Computed values

| Compound | Symmetry | Theory | Remark | net spin moment [μB per atom] |
|---|---|---|---|---|
| hexagonal CsMgSb | P6₃/mmc | r2SCAN+rVV10 | - | 0.00 |
| orthorhombic Co(ClO₂)Cl₂ | Cmcm | r2SCAN+U | - | 0.00 |
| hexagonal YMnPt | P6₃/mmc | r²SCAN | - | 0.00 |
| K2Ba4AuBi3 | I4/mmm | HSE | - | 0.00 |
| USiS | P4/nmm | r²SCAN | the magnetic order is undecided | 0.00 |
| MnNbWO6 | P42nm | GGA-PBE | - | 0.00 |
| hexagonal SrHgO₂ | P6₃/mmc | GGA-PBE | - | 0.00 |
| tetragonal Ag₂LaAlS₄ | I4̄2m | r2SCAN+rVV10 | - | 0.00 |
| cubic Cs₂ReI₆ | Fm3̄m | r²SCAN | - | 0.00 |
| trigonal LiYb₂Cl₆ | P3̄1m | r²SCAN | - | 0.11 |
| orthorhombic K₂CoMnS₄ | F222 | r²SCAN | - | 0.00 |
| Ba2GdNiO6 | Fm-3m | r2SCAN+U | - | 0.10 |